Within r2SCAN+rVV10, a Cl atom (bonded to 3 Pt of the surface) of reacted Si2Cl6 (split into Cl3Si (on Pt), Cl2Si (on Pt) and Cl (on Pt)) on bare (111)-oriented platinum surface (coverage 0.94 per nm²) (remark: other products may be lower) is found to have a shortest Cl–Pt_surf bond distance of 2.45 Å, a longest adsorbate–surface Cl–Pt bond of 2.52 Å and a height relative to the topmost heavy atom of the surface before adsorption of 1.8 Å.